Within r²SCAN, an O atom (bonded to 2 In and 1 Ga; to 1 In and 2 Ga without the defect; 2.80 Å from the defect) at an O vacancy holding one H (charge +1; as H on metal; the missing O was bonded to 1 In and 2 Ga; nearest metals Ga at 1.6 Å, In at 2.3 Å, Ga at 2.7 Å, Ga at 2.9 Å and Ga at 3.2 Å) in amorphous In-Ga-O with In:Ga = 1:5 (remark: not checked against measurements; a learned potential made the glass; includes a lasting rearrangement of the glass; without the cell's charged background, about 0.2 eV higher per unit of positive charge; with the core hole its sign may differ) is found to have an initial-state O 1s core-level binding energy shift relative to the O average in the defect-free film of 0.23 eV and a change in the atom's initial-state O 1s binding energy on introducing the defect of 0.69 eV. A Ga atom (neighbours O at 1.83, 1.85, 1.85 and 1.87 Å; nearest metal Ga at 3.02 Å; 2.35 Å from the defect) at interstitial H (charge +1; as a hydroxyl; nearest metals Ga at 2.4 Å, Zn at 2.5 Å, Ga at 3.2 Å, Ga at 3.3 Å and In at 3.4 Å) in amorphous InGaZnO4 (cooled at 270 K/ps) was studied in HSE06 ΔSCF on r2SCAN geometries (remark: not checked against measurements; a learned potential made the glass; without the cell's charged background, about 0.2 eV higher per unit of positive charge), where its Ga 2p chemical shift in binding energy, referenced to the average of all Ga sites in the defect-free film equals 0.44 eV. BCl3 adsorbed on bare WC(0001), ending in W (coverage 1.14 per nm², intact) was studied in vdW-DF2 (remark: the same calculation in r2SCAN+rVV10 missed its lab check; at best metastable, as a reacted form is lower in r2SCAN+rVV10), where its adsorbate binding energy Eb (more negative = stronger binding) equals -1.16 eV. The reaction GaCl3* + N2H4(g) → GaCl3(N2H4)* at a top Ga atom (originally bonded to 3 O) on bare β-Ga2O3(010) (1.37 nm² cell) was studied in RPBE//r2SCAN+rVV10 (remark: not checked against measurements; a state may be metastable; the surface is metastable, as it has a lower form), where its reaction energy of the ligand uptake step equals -0.73 eV. An O atom (neighbours Ga at 1.83 Å (which has 4 O), Zn at 1.96 Å (4 O), In at 2.10 Å (5 O)) in amorphous indium gallium zinc oxide with an atomic ratio of In:Ga:Zn = 4:2:3 (pristine structure from quench run 6, 1 eV line broadening, absolute energy scale set by the measured peak of ZnO) was studied in r2SCAN with a full core hole (remark: such values missed their lab check; a learned potential made the glass), where its photon energy at which the O K-edge absorption cross section first reaches 0.25 Mb equals 532.01 eV, its centroid energy of the O K-edge absorption spectrum between 528 and 548 eV equals 538.48 eV, its oxygen K-edge absorption peak energy (1st of 4 peaks) equals 535.0 eV, its position of the 2nd of 4 oxygen K-edge absorption peaks equals 538.4 eV, its O K-edge XANES peak position (peak 3 of 4) equals 541.1 eV and its O K-edge XAS peak position (4th of 4 peaks) equals 545.5 eV. An O atom (bonded to 3 In; 3.33 Å from the defect) at an O vacancy holding two H (charge +2; as one H on metal and a hydroxyl; the missing O was bonded to 2 In and 1 Ga; nearest metals Ga at 1.8 Å, In at 2.3 Å, In at 2.9 Å, In at 3.7 Å and Ga at 3.7 Å) in amorphous In-Ga-O with In:Ga = 1:1 was studied in HSE06 on r2SCAN geometries (remark: such values missed their lab check; a learned potential made the glass), where its ¹⁷O quadrupolar coupling constant C_Q equals 6.03 MHz. Within GGA-PBEsol, Ge at the Rh/TiN coincidence phase boundary with (111) planes facing each other and N-terminated TiN (Γ = 1/1.00 atoms/nm², 16:13 interface supercell, twisted by 13.9°, TiN lattice strained -0.4% and -0.4%) (remark: the same calculation in r2SCAN missed its lab check; an idealized interface, with no sites tried inside the TiN) is found to have a change in ideal work of separation per segregant atom, Rice-Wang thermodynamic model, segregant on the Rh fracture surface (negative if embrittling) of -0.90 eV. Within r2SCAN+rVV10, the etch step (*N)2SiF2 + HF(g) + H2O(g) → (*N)SiF3 + *NH + H2O(g) (HF breaking the Si-N back bond, with H2O as the proton's relay; once the site has reacted with 1 HF) on amorphous Si₃N₄ slab bearing 4.3 NH₂ and 4.3 NH per square nanometer of surface (Si site, starting coordination 2 F (1.59, 1.60 Å) + 2 N (1.71, 1.73 Å), rupture of the 1.71 Å bond, lateral cell area 1.16 nm²) (remark: not checked against measurements; a proton is already shared or passed in the adsorbed state; one patch of a glass that a learned potential made; one site of one small amorphous model; the surface is metastable, as it has a lower form) is found to have a coadsorption energy E_coads of both reactant molecules (negative = bound) of -1.46 eV. Within r2SCAN+rVV10, the band of the Al-N stretch of NH2 bonded to Al and Hf (mixed with the antisymmetric Al-N stretch of NH bonded to three Al; one mode per cell) at the reacting site after the step N-H* + HfCl4 → N-HfCl3* + HCl on AlN(101̄0) passivated with one NH₂ group on every outermost Al and one H atom on every outermost N (simulation cell of 0.9 nm²) (remark: noisy force constants; the product may have lower forms) is found to have a band position (harmonic approximation) of 628 1/cm. Within ωB97M-V/SMD//B3LYP-D4, germanium-silicon bond oxidation by an aqueous etchant of H₂O₂ plus HF in the GeH(SiH₃)₂-SiH₃ cluster used to model SiGe (extra explicit H2O: 3, etchant: 1 M and preassociated, oxidation: multistep) (remark: this method missed its lab check) is found to have a Gibbs free energy of the reactant complex relative to the separated reactants at 25 °C of 25.5 kJ mol⁻¹, a Gibbs free energy of the intermediate (bond intact) relative to the separated reactants at 25 °C of 112.6 kJ mol⁻¹, a Gibbs energy of the second transition state relative to the separated reactants (Ge-O forms, Ge-Si breaks, O-O breaks and 2 H transfers, 25 °C) of 126.3 kJ/mol and a product-complex free energy at 25 °C, referenced to the free reactants of -393.3 kJ mol⁻¹. Within HSE06 on r2SCAN geometries, an O atom (bonded to 2 In and 2 Ga; 3.71 Å from the defect) at an O vacancy holding one H (charge +1; as H on metal; the missing O was bonded to 1 In, 1 Ga and 1 Zn; nearest metals Ga at 1.7 Å, In at 2.0 Å, Zn at 3.2 Å, Ga at 3.2 Å and In at 3.7 Å) in amorphous indium gallium zinc oxide with an atomic ratio of In:Ga:Zn = 3:2:1 (remark: such values missed their lab check; a learned potential made the glass; includes a lasting rearrangement of the glass; the sign means little, as η is near 1) is found to have a ¹⁷O quadrupolar coupling constant C_Q of 2.28 MHz. the third transition state in the aqueous cleavage of the Si-N bond of Si(OH)3-NHSi(OH)3 (a cluster model of silicon nitride) by OH⁻ with N(CH3)4⁺ (3 further explicit waters, etchant at 1 mol/L, its parts already together, associative path; at this point: Si-N breaks) was studied in ωB97M-V/SMD//B3LYP-D4, where its Si-N WBO (bond to leaving group) equals 0.21, its IAO-derived charge of the silicon center equals 1.89 e and its IAO partial charge of the leaving nitrogen atom equals -0.99 e. diffusion of Cu along the Ir(111)–α-quartz SiO₂(0001) coincidence boundary, SiO₂ being O-terminated (commensurate 13:4 interface supercell, rotated 13.9°, SiO₂ strained -0.4%/-0.4%) was studied in r²SCAN (remark: this method missed its lab check; an idealized interface), where its ΔE_seg (reference: most stable solute site in bulk Ir, negative = segregation favored) equals -1.00 eV. Within HSE, Ir on Zr's site in monoclinic ZrO2 in P21/c (charge 0, spin 1/2, about C1 symmetry, nucleus: O with 1 Ir at 2.12 Å and 3 Zr at 2.18 to 2.41 Å, 2.12 Å from the atom with the most spin) is found to have a ¹⁷O principal hyperfine coupling constant (smallest in magnitude) of -0.75 MHz, an intermediate-magnitude principal value of the ¹⁷O hyperfine tensor of 0.92 MHz, a largest-magnitude principal value of the ¹⁷O hyperfine tensor of -12.4 MHz and an A_iso^core(¹⁷O) of 1.99 MHz. Within ωB97X-D3(BJ), the insertion channel of the gas-phase GeH₂ + ScBr₃ reaction leading to Sc(GeH₂Br)Br₂ (remark: the bond is only partly broken in the product) is found to have a ΔrS(298 K, 1 bar) of -150.1 J/(mol K) and a ZPE contribution to the enthalpy of reaction of 12.6 kJ mol⁻¹. hydrogen interstitial (H_i) in a-In-Ga-Zn-O with In:Ga:Zn = 5:1:3 (mean across samples, EF at CBM, reservoir ½H₂) was studied in HSE (remark: a learned potential made the glass; the activation energy is too high, to judge by measurements), where its E_f + Em (lowest formation energy, long-range migration barrier), q = +1 equals -0.07 eV. the reaction 2 Ru(Me-amd)2(CO)2(g) + 9 SiH2Cl2(g) → Ru2Si3(s) + 6 SiHCl3(g) + 4 CH3NCCH2(g) + 4 HCN(g) + 4 CO(g) + 12 H2(g) (Me-amd: N,N'-dimethylacetamidinate) was studied in optB88-vdW//rev-vdW-DF2 (remark: this method missed its lab check, putting depositions too far uphill), where its Gibbs reaction energy at 200 °C, all gases at 1 bar each equals -0.18 eV. Within GGA-PBEsol, the band of the umbrella of CH3 bonded to Si (2 modes per cell) at the reacting site after the step SiMe2(NMe2)2 → SiMe2(NMe2)* + NMe2* on bare α-Al2O3(0001) (1.4 nm² cell) (remark: not checked against measurements; other bonds also changed, which the equation doesn't show; the product may have lower forms) is found to have a per-cell infrared absorption intensity for light polarized normal to the surface of 26 km/mol. beryllium-doped GaSb (F-43m) with a dopant concentration of 2.7×10²⁰ atoms/cm³ (1.56% of the gallium replaced) (without spin-orbit coupling, r2SCAN+rVV10 cell size and shape kept as before doping, periodically spaced neutral dopants) was studied in TASK on r2SCAN geometries (remark: the same calculation in HSE06 missed its lab check), where its calculated change in Eg on adding as many holes to the undoped host in jellium equals 0.000 eV, its optical band gap widening (undoped host, same hole concentration, jellium background) equals 0.321 eV, its hole optical effective mass (undoped host, same hole concentration, jellium background) equals 0.293 m₀ and its unscreened plasma energy of the pristine host with as many holes and a uniform compensating background charge equals 1.14 eV. An H atom (neighbours Ga at 1.62 Å (which has 3 O), Ga at 1.75 Å (4 O); nearest O at 2.46 and 2.52 Å; H at 2.13 Å) at an O vacancy holding two H (charge 0; as two H on metals; the missing O was bonded to 3 Ga; nearest metals Ga at 1.7 Å, Ga at 1.9 Å, Ga at 2.3 Å, Ga at 3.3 Å and Ga at 3.4 Å) in amorphous Ga-Zn-O with Ga:Zn = 5:1 was studied in LAK on r2SCAN geometries (remark: such values missed their lab check, which had only other elements; a learned potential made the glass), where its C_Q (e²qQ/h) of ²H equals 0.089 MHz and its EFG tensor asymmetry equals 0.35. The ligand transfer Cl* + CF3COOH → CF3COO* + HCl, which hands CF3COO to a top Mg atom (originally bonded to 5 Cl) on (101̄4)-oriented MgCl₂ surface (cell area 1.56 nm²) was studied in RPBE//r2SCAN+rVV10 (remark: not checked against measurements), where its ΔE_ads before reaction (negative if bound) equals -0.43 eV, its overall reaction energy, separated reactants to separated products equals 0.07 eV, its reaction energy to the adsorbed products, referenced to the separated reactants, excluding desorption equals 0.21 eV, its E_des(product) equals -0.14 eV and its ΔEr between separated reactants and separated products, surface in its lowest-lying structure found equals 0.44 eV. Within harmonic transition-state theory on RPBE//rev-vdW-DF2, the reaction Ir(MeCp)(cod)* → Ir(cyclo[CCH2CH2CHCHCH2CH2CH])(MeCp)* + H* on Ir(111) precovered with 7.4 O per nm² (1.61 nm² cell, cod: 1,5-cyclooctadiene) (remark: any barrier to entering the layer is left out; may be too fast, as any rise to the separated fragments isn't counted) is found to have a log10 of the reactive sticking probability at 300 °C, assuming no blocking by the layer of -22.8. the reaction Si3H8* → SiH3SiH2* + SiH3* on Si-terminated C54-TiSi2(111) precovered with 1.7 C6H6 per nm² (1.82 nm² cell) was studied in rev-vdW-DF2 (remark: not checked against measurements; a pose with a barely broken bond is lower; an adsorbed state may be short-lived; it may split as it lands), where its ΔE_rxn (species adsorbed separately) equals -0.59 eV. A surface Cu atom (bonded to 9 Cu, and to Cl of the adsorbate; level with the adsorbate-free surface's top heavy atom; one of 3 alike) beside reacted WO2Cl2 (split into ClO2W (on Cu) and Cl (on Cu)) on clean (111) surface of copper (at a coverage of 1.14/nm²) was studied in PBEsol ΔSCF on r2SCAN+rVV10 geometries (remark: its lab check passed, but had no case like this; other products may be lower), where its BE(Cu 2p3/2) relative to the Fermi edge with single-line experimental calibration equals 932.60 eV and its Cu 2p3/2 BE shift from the substrate signal equals -0.21 eV.